DFT results

## Mg4NiO5 [C2/m]
r2SCAN+U results
energy above the ground-state hull: 6 meV atom⁻¹
ρ: 4.23 g/cc